Calculated properties

TaSe2 (space group R-3m) (under biaxial strain of -0.8% in the (0001) plane) was studied in r2SCAN+D3(BJ), where its near-Fermi-level density of states (DOS, window half-width ≈ 0.2 eV) equals 0.509 states/eV per atom, its ⟨vF⟩ equals 5.240 10⁵ m/s, its energy relative to the unstrained structure equals 1.463 meV/atom and its mean in-plane stress σ∥ (positive = tensile) equals -1.329 GPa.

TaAg2 (space group Immm) was studied in vdW-DF-cx (remark: doubtful), where its near-Fermi-level density of states (DOS, window half-width ≈ 0.2 eV) equals 0.375 states/eV per atom.

Within PBEsol, La2Li3AlGe4 (space group P-4m2) (at the lattice parameters of La2Li3AlSn4) is found to have a near-Fermi-level density of states (DOS, window half-width ≈ 0.2 eV) of 0.158 states/eV per atom.

Within PBEsol, NbW6Al (space group P4/mmm) (+2.4% biaxial strain in the (001) plane, other dimensions held) is found to have a near-Fermi-level density of states (DOS, window half-width ≈ 0.2 eV) of 0.786 states/eV per atom, an energy relative to the unstrained structure of 31.40 meV/atom and a mean in-plane stress σ∥ (positive = tensile) of 12.86 GPa.

Within r2SCAN+SOC, NbB4 (space group Immm) is found to have a near-Fermi-level density of states (DOS, window half-width ≈ 0.2 eV) of 0.291 states/eV per atom.

D019 Fe3Ga (space group P63/mmc) (under biaxial strain of -3% in the (0001) plane) was studied in PBEsol (remark: doubtful), where its near-Fermi-level density of states (DOS, window half-width ≈ 0.2 eV) equals 0.896 states/eV per atom, its degree of spin polarisation around EF equals 18.78 % and its energy relative to the unstrained structure equals 27.47 meV/atom.

VCr7 (space group I4/mmm) (pressurized to 4 GPa) was studied in HISS, where its near-Fermi-level density of states (DOS, window half-width ≈ 0.2 eV) equals 0.405 states/eV per atom.

Within PBEsol, Cd2Sn2HgTe5 (space group Cm) is found to have a near-Fermi-level density of states (DOS, window half-width ≈ 0.2 eV) of 0.263 states/eV per atom.

Within r2SCAN, Mg2CdY3Cu3 (space group Amm2) (-2.25% biaxial strain parallel to (001), zero out-of-plane strain) is found to have a near-Fermi-level density of states (DOS, window half-width ≈ 0.2 eV) of 0.731 states/eV per atom, an energy relative to the unstrained structure of 10.96 meV/atom and a mean in-plane stress σ∥ (positive = tensile) of -3.857 GPa.

SrGa2 (space group P6/mmm) (+3% [1-100] uniaxial strain) was studied in PBEsol+D3(BJ), where its near-Fermi-level density of states (DOS, window half-width ≈ 0.2 eV) equals 0.530 states/eV per atom, its ⟨vF⟩ equals 4.827 10⁵ m/s and its stress along the uniaxial loading direction (positive for tension) equals 3.136 GPa.

W2RuCo5 (space group Amm2) (+3% axial strain along [010] at fixed cross-section) was studied in r2SCAN, where its near-Fermi-level density of states (DOS, window half-width ≈ 0.2 eV) equals 0.886 states/eV per atom, its energy relative to the unstrained structure equals 16.15 meV/atom and its stress along the uniaxial loading direction (positive for tension) equals 14.03 GPa.

Within LDA, Mg4IrPtAl2 (space group P-6m2) (+2% biaxial strain parallel to (0001), zero out-of-plane strain) is found to have a near-Fermi-level density of states (DOS, window half-width ≈ 0.2 eV) of 0.490 states/eV per atom.

Within r2SCAN, Nb2MnIn (space group P4/mmm) (-1.5% biaxial strain parallel to (001), zero out-of-plane strain) is found to have a near-Fermi-level density of states (DOS, window half-width ≈ 0.2 eV) of 0.664 states/eV per atom, a ⟨vF⟩ of 4.037 10⁵ m/s, an energy relative to the unstrained structure of 10.45 meV/atom and a mean in-plane stress σ∥ (positive = tensile) of -6.643 GPa.

Within r2SCAN, Re3Ru (space group Imm2) (-2.4% [001] uniaxial strain) is found to have a near-Fermi-level density of states (DOS, window half-width ≈ 0.2 eV) of 0.700 states/eV per atom, a ⟨vF⟩ of 5.125 10⁵ m/s, an energy relative to the unstrained structure of 13.98 meV/atom and a stress along the uniaxial loading direction (positive for tension) of -12.97 GPa.

Au2Al (space group C2/c) was studied in TM, where its near-Fermi-level density of states (DOS, window half-width ≈ 0.2 eV) equals 0.259 states/eV per atom.

HfNb2NiSi4 (space group Pm) was studied in r2SCAN, where its near-Fermi-level density of states (DOS, window half-width ≈ 0.2 eV) equals 0.343 states/eV per atom.

ScSi2 (space group I4/mmm) was studied in LDA (VWN), where its near-Fermi-level density of states (DOS, window half-width ≈ 0.2 eV) equals 0.923 states/eV per atom and its ⟨vF⟩ equals 4.196 10⁵ m/s.

Within BLYP, Y2ZrIr3 (space group P4/mmm) (under biaxial strain of -1% in the (001) plane) (remark: doubtful) is found to have a near-Fermi-level density of states (DOS, window half-width ≈ 0.2 eV) of 0.440 states/eV per atom.

HfTaSnS6 (space group P3m1) (at the lattice parameters of HfTaSnSe6) was studied in rev-vdW-DF2, where its near-Fermi-level density of states (DOS, window half-width ≈ 0.2 eV) equals 0.311 states/eV per atom.

Ag4TeO5 (space group I4) was studied in r2SCAN-L, where its near-Fermi-level density of states (DOS, window half-width ≈ 0.2 eV) equals 0.368 states/eV per atom.

BaAu2 (space group P6/mmm) was studied in HSE12s, where its near-Fermi-level density of states (DOS, window half-width ≈ 0.2 eV) equals 0.275 states/eV per atom and its ⟨vF⟩ equals 7.937 10⁵ m/s.

Within WC, PtSi4 (space group Ccce) (pressurized to 2.5 GPa) is found to have a near-Fermi-level density of states (DOS, window half-width ≈ 0.2 eV) of 0.114 states/eV per atom.

Within HSE03, WHfTe4 (space group Cm) (on the lattice of WVTe4) is found to have a near-Fermi-level density of states (DOS, window half-width ≈ 0.2 eV) of 0.489 states/eV per atom.

FeTeSe (space group P2/m) was studied in optB88-vdW, where its near-Fermi-level density of states (DOS, window half-width ≈ 0.2 eV) equals 0.230 states/eV per atom.

Hf3TaBi2As2 (space group P3m1) (at the lattice parameters of Hf3ZrBi2As2) was studied in HSEsol, where its near-Fermi-level density of states (DOS, window half-width ≈ 0.2 eV) equals 0.291 states/eV per atom.

CaTeSe2 (space group P4mm) (on the lattice of BaTeSe2) was studied in BEEF-vdW (remark: doubtful: the k-mesh, or the interpolation on it, may be too coarse), where its near-Fermi-level density of states (DOS, window half-width ≈ 0.2 eV) equals 0.020 states/eV per atom.

CoCu3Sn4 (space group P-3m1) was studied in MVS, where its near-Fermi-level density of states (DOS, window half-width ≈ 0.2 eV) equals 0.390 states/eV per atom.

Hf2IrRhFe2Ga2 (space group P-4m2) was studied in r2SCAN, where its near-Fermi-level density of states (DOS, window half-width ≈ 0.2 eV) equals 0.114 states/eV per atom.

Zr6ZnSb2 (space group P-62m) (at 3 GPa) was studied in vdW-DF2, where its near-Fermi-level density of states (DOS, window half-width ≈ 0.2 eV) equals 0.690 states/eV per atom.

HfSc2Cu (space group P4/mmm) was studied in MS-PBEl, where its near-Fermi-level density of states (DOS, window half-width ≈ 0.2 eV) equals 1.059 states/eV per atom.

Within MS0, MgScTa (space group I4mm) is found to have a near-Fermi-level density of states (DOS, window half-width ≈ 0.2 eV) of 0.558 states/eV per atom and a ⟨vF⟩ of 2.699 10⁵ m/s.

Within OFR2, δ′-Ti2N is found to have a near-Fermi-level density of states (DOS, window half-width ≈ 0.2 eV) of 0.434 states/eV per atom.